DFT results

When an O atom (neighbours Ga at 1.92 Å (which has 6 O), In at 2.05 Å (5 O), Zn at 2.10 Å (5 O), In at 2.34 Å (5 O); 3.54 Å from the defect) at an O vacancy (charge +1; the missing O was bonded to 3 In and 1 Ga; nearest metals In at 2.1 Å, In at 2.3 Å, Ga at 2.7 Å, In at 2.8 Å and In at 3.6 Å) in amorphous InGaZnO4 (cooled at 270 K/ps) is calculated with r²SCAN (remark: a learned potential made the glass; it may ionize in a larger cell; this form is never the stable one in HSE06), the Ns↑ − Ns↓ in the atom's PAW sphere is 0.005 electrons and the np↑ − np↓ within the atomic PAW sphere is 0.039 electrons.